Calculated properties

According to r2SCAN, Mg<sub>2</sub>Rh<sub>5</sub>GaB<sub>2</sub> (P4/mbm) has an upper limit of the phonon spectrum of 654 cm⁻¹, an average phonon frequency of 251 cm⁻¹, a Debye temperature from the mean lattice vibrational frequency of 481 K, a widest phononic band gap of 41 cm⁻¹, a phonon zero-point energy E<sub>ZP</sub> of 46.6 meV/atom and a specific heat at constant volume at 298 K of 0.331 J/g·K.